When Ca2Pd3Sb in R-3m is calculated with r²SCAN, the resistivity times mean free path along worst axis is 20.1 ×10⁻¹⁶ Ω m².

We ran r²SCAN on Al3Au2Hf2PtZr in Amm2 and found that its states at Fermi level with spin-orbit coupling is 0.30 per eV per atom.